First-principles data

## amorphous InGaZnO4, O atom (bonded to 2 Ga and 1 Zn; 2.88 Å from the defect) at an O vacancy holding two H (charge 0; as two H on metals; the missing O was bonded to 2 Ga and 1 Zn; nearest metals Ga at 1.7 Å, Ga at 1.9 Å, Zn at 2.0 Å, Zn at 3.8 Å and In at 3.9 Å)
DFT-r2SCAN results
remark: such values missed their lab check; a learned potential made the glass
oxygen-17 quadrupolar coupling C_Q: 4.84 MHz
EFG asymmetry parameter η: 0.69